r2SCAN+rVV10 gives LaGa4 (space group I4/mmm, No. 139) a crystallographic density D_x of 6.89 g/cc, a decomposition energy ΔE_d (compound minus competing phases) of -2 meV/atom, a cohesive energy of the solid of 3.84 eV atom⁻¹ and a total density of states (TDOS) at E_F of 0.31 per eV per atom.